1. Ca6MgGa5 intermetallic (Cmmm, orthorhombic): r²SCAN resistivity–mean free path product along the worst axis 22.9 ×10⁻¹⁶ Ω m²
2. NiRhCu2 (C2/m): r²SCAN resistivity–mean free path product along the worst axis 9.36 ×10⁻¹⁶ Ω m², transport spin polarisation 10 %
3. AgAu4Sn (C2/m): r²SCAN resistivity–mean free path product along the worst axis 11.9 ×10⁻¹⁶ Ω m²
4. magnesium platinum germanide Mg3Pt2Ge2 (Pbcm, orthorhombic): r²SCAN resistivity–mean free path product along the worst axis 46.9 ×10⁻¹⁶ Ω m²
5. CaPd3Sb2 (C2/m): r²SCAN resistivity–mean free path product along the worst axis 29.7 ×10⁻¹⁶ Ω m²
6. La2Pt4AgGa3 intermetallic (P-4m2, tetragonal): r²SCAN resistivity–mean free path product along the worst axis 24.9 ×10⁻¹⁶ Ω m²
7. Hf4PdZn intermetallic (Cmmm, orthorhombic): r²SCAN resistivity–mean free path product along the worst axis 27.0 ×10⁻¹⁶ Ω m²
8. Mg5Ga4 intermetallic (C2/m, monoclinic): r²SCAN resistivity–mean free path product along the worst axis 19.7 ×10⁻¹⁶ Ω m²
9. YbCuAl intermetallic (P-62m, hexagonal): r²SCAN resistivity–mean free path product along the worst axis 15.5 ×10⁻¹⁶ Ω m²
10. TaSeBr (C2/m, monoclinic): r2SCAN+rVV10 resistivity–mean free path product along the worst axis 124 ×10⁻¹⁶ Ω m²
11. La4ZnSn3 intermetallic (Pmm2, orthorhombic): r²SCAN resistivity–mean free path product along the worst axis 467 ×10⁻¹⁶ Ω m²
12. YMg6Zn6 intermetallic (Immm, orthorhombic): r²SCAN resistivity–mean free path product along the worst axis 24.6 ×10⁻¹⁶ Ω m²
13. scandium zirconium nitride Sc4ZrN5 (Immm, orthorhombic): r²SCAN resistivity–mean free path product along the worst axis 28.6 ×10⁻¹⁶ Ω m²
14. manganese aluminum silicide Mn2AlSi (I4/mmm, tetragonal): r²SCAN resistivity–mean free path product along the worst axis 15.6 ×10⁻¹⁶ Ω m²
15. Y3Ni7Cu2 intermetallic (R-3m, rhombohedral): r²SCAN resistivity–mean free path product along the worst axis 18.7 ×10⁻¹⁶ Ω m²
16. C40 WAl2: r²SCAN resistivity–mean free path product along the worst axis 23.0 ×10⁻¹⁶ Ω m²
17. Nb4Ir5Al (P4/mmm): r²SCAN resistivity–mean free path product along the worst axis 13.1 ×10⁻¹⁶ Ω m²
18. niobium vanadium boride NbV2B4 (Immm, orthorhombic): r²SCAN resistivity–mean free path product along the worst axis 11.8 ×10⁻¹⁶ Ω m²
19. Ba3Zn2Bi4 (C2/m): r2SCAN+rVV10 resistivity–mean free path product along the worst axis 78.6 ×10⁻¹⁶ Ω m²
20. ZrPt6Zn5 intermetallic (Cmmm, orthorhombic): r²SCAN resistivity–mean free path product along the worst axis 38.5 ×10⁻¹⁶ Ω m²
21. Ba6NiPtAu2 (R3): r²SCAN resistivity–mean free path product along the worst axis 63.5 ×10⁻¹⁶ Ω m²
22. lanthanum rhodium platinum nitride La6Rh2PtN (R3, rhombohedral): r²SCAN resistivity–mean free path product along the worst axis 43.0 ×10⁻¹⁶ Ω m²
23. Mg2In8Sn intermetallic (P4/mmm, tetragonal): r²SCAN resistivity–mean free path product along the worst axis 12.2 ×10⁻¹⁶ Ω m²
24. palladium diselenide (Cmce, orthorhombic): r2SCAN+rVV10 resistivity–mean free path product along the worst axis 53.7 ×10⁻¹⁶ Ω m²